DFT results

* Cu2GaPdSc4 (R-3m), (10-10) slab, 6.6 Å thin film: HSE (remark: doubtful: it includes the strain energy of another functional's geometry) surface energy 1.50 J/m²
* BiInMg (F-43m), (110) slab, 12.4 Å thin film: PET-OMAD-S (machine-learned potential) surface energy 0.46 J/m²
* AgAu6In3 (P21/m), (010) slab, 4.6 Å thin film: HSE (remark: doubtful: it includes the strain energy of another functional's geometry) surface energy 0.66 J/m²
* FeNi3 (R-3m), (11-20) slab, 3.7 Å thin film: EAM (force field) surface energy 2.00 J/m²
* Ni6Ti7 (R-3m), (10-11) slab, 4.1 Å thin film: r²SCAN surface energy 2.48 J/m²
* Ni3Si4 (C2/m), (001) slab, 17.9 Å thin film: GGA-PBEsol surface energy 1.77 J/m²
* AsNaS2 (C2/c), (100) slab, 13.2 Å thin film: HSE03 (remark: doubtful: it includes the strain energy of another functional's geometry) surface energy 0.23 J/m²
* Ag3Cu2 (I4/mmm), (110) slab, 7.9 Å thin film: MACE-MPA-0 (machine-learned potential) surface energy 0.92 J/m²
* Co5FeNi2 (I4/mmm), (100) slab, 8.7 Å thin film: WC (remark: doubtful: it includes the strain energy of another functional's geometry) surface energy 3.16 J/m²
* AlTi2 (P-62m), (10-10) slab, 8.7 Å thin film: GGA-PBEsol surface energy 1.91 J/m²
* Fe3Ni2Pt (P4/mmm), (110) slab, 5.5 Å thin film: GGA-PBEsol surface energy 2.57 J/m²
* Co2Ni8Zn (C2/m), (100) surface, 6.1 Å film: PBEsol+SOC surface energy 3.00 J/m²
* ordered In0.8Al0.2P0.8As0.2 (I-4m2), (100) slab, 6.2 Å thin film: r²SCAN surface energy 0.79 J/m²
* Ca6NiSb2 (P-62m), (10-10) slab, 21.4 Å thin film: LDA (remark: doubtful: it includes the strain energy of another functional's geometry) surface energy 0.64 J/m²
* MoTa (C2/m), (100) slab, 11.9 Å thin film: PET-MAD-S 1.6 (machine-learned potential) surface energy 3.11 J/m²
* Hf5MnSb2 (I4/mcm), (101) slab, 4.9 Å thin film: SevenNet-l3i5 (machine-learned potential) surface energy 1.01 J/m²
* GaIn8Pt3 (Pm-3m), (111) slab, 11.1 Å thin film: MACE-MPA-0 (machine-learned potential) surface energy 0.57 J/m²
* NaCl-type ScSe, (110) slab, 15.3 Å thin film: r²SCAN surface energy 0.88 J/m²
* MgCd2SSe2 (Cmc21), (010) surface, 10.9 Å film: PBEsol+D3 (remark: doubtful: it includes the strain energy of another functional's geometry) surface energy 0.54 J/m²
* HfO6V2 (C2/m), (110) slab, 6.5 Å thin film: MACE-MPA-0 (machine-learned potential) surface energy 0.50 J/m²
* Ta3Te4 (P63/m), (0001) surface, 7.1 Å film: HSE (remark: doubtful: it includes the strain energy of another functional's geometry) surface energy 0.84 J/m²
* Br2F3Tl5 (C2/m), (010) slab, 4.3 Å thin film: PET-MAD-S 1.6 (machine-learned potential) surface energy 0.11 J/m²
* Pd2SbSr (Pnma), (100) slab, 11.6 Å thin film: r2SCAN+SOC (remark: doubtful: it includes the strain energy of another functional's geometry) surface energy 0.99 J/m²
* Al3Au2CuHf3 (P-62m), (10-10) slab, 17.5 Å thin film: r²SCAN surface energy 1.99 J/m²
* LuRhSn (P-62m), (10-10) surface, 19.5 Å film: r2SCAN+SOC (remark: doubtful: it includes the strain energy of another functional's geometry) surface energy 1.50 J/m²
* CrN3Zr2 (Immm), (010) slab, 4.5 Å thin film: HISS (remark: doubtful: it includes the strain energy of another functional's geometry) surface energy 1.08 J/m²
* Pd3PtTe8 (P-3m1), (10-10) slab, 3.5 Å thin film: r²SCAN surface energy 0.24 J/m²
* Ag2S3Si (Cmc21), (100) slab, 11.4 Å thin film: LAK (remark: doubtful: it includes the strain energy of another functional's geometry) surface energy 0.24 J/m²
* CrTi2Zn (P4/mmm), (110) slab, 8.7 Å thin film: PET-OMat-S (machine-learned potential) surface energy 2.00 J/m²
* PbSr3Te4 (P4/mmm), (110) slab, 6.6 Å thin film: LDA (remark: doubtful: it includes the strain energy of another functional's geometry) surface energy 0.37 J/m²
* Au5Ta (P4/mmm), (110) slab, 6.2 Å thin film: r²SCAN surface energy 1.36 J/m²
* Ag2Pd7 (P-31m), (10-11) slab, 10.6 Å thin film: GGA-PBEsol surface energy 1.81 J/m²